Task: estimate the DFT (PBEsol) result for AlCOSc (space group #166) (remark: without LO-TO splitting).
Answer: maximum zone-center phonon frequency (no LO-TO splitting) 737 cm^-1

Task: estimate the DFT (r2SCAN) result for BaMg$_{2}$Sb$_{2}$ (space group #164) (remark: without LO-TO splitting).
Answer: maximum zone-center phonon frequency (no LO-TO splitting) 244 cm^-1

Task: estimate the DFT (r2SCAN) result for Ca$_{2}$Nb$_{2}$O$_{7}$ (space group #9) (remark: without LO-TO splitting).
Answer: maximum zone-center phonon frequency (no LO-TO splitting) 887 cm^-1

Q: What does DFT (r2SCAN) give for CuPbSSe$_{2}$Y (space group #63) (remark: without LO-TO splitting)?
A: The maximum zone-center phonon frequency (no LO-TO splitting) is 287 cm^-1.

Task: estimate the r2SCAN+rVV10 result for ZrNBr (space group P4/nmm) (remark: without LO-TO splitting).
Answer: maximum zone-center phonon frequency (no LO-TO splitting) 707 cm^-1

Task: estimate the r2SCAN+rVV10 result for Bi$_{2}$C$_{4}$O$_{6}$ (space group #12) (remark: without LO-TO splitting).
Answer: maximum zone-center phonon frequency (no LO-TO splitting) 1813 cm^-1

Task: estimate the DFT (r2SCAN) result for O$_{12}$Pb$_{2}$Si$_{5}$ (space group #82) (remark: without LO-TO splitting).
Answer: maximum zone-center phonon frequency (no LO-TO splitting) 1261 cm^-1

Task: estimate the DFT (r2SCAN) result for Cs2Pb2Si3O9 (space group R3) (remark: without LO-TO splitting).
Answer: maximum zone-center phonon frequency (no LO-TO splitting) 995 cm^-1